First-principles data

compound & system & theory & remark & specific resistance added to the clean boundary's [fΩ m²] & specific resistance [fΩ m²] & mean electron reflection probability [%] & Landauer conductance per area [×10¹⁵ S/m²] \\
\hline
Ti in bcc Mo (at the Σ13 (510)[001] STGB) & substituting for Mo, 1.32 solute atoms per nm² & PBEsol + Landauer transport & the same calculation in r2SCAN missed its lab check on pure metals' clean boundaries; may not be converged & 0.049 & 0.609 & 43.7 & 0.7164 \\
Ni-on-Al substitutional defect at a CsCl-type RuAl Σ5 (310)[001] symmetric tilt CSL boundary & 1.18 solute atoms per nm² & r2SCAN + Landauer transport & this method missed its lab check on pure metals' clean boundaries; what a magnetic solute adds depends strongly on the functional; the functionals differ on the solute's moment; may not be converged & 0.080 & 2.47 & 76.4 & 0.3088 \\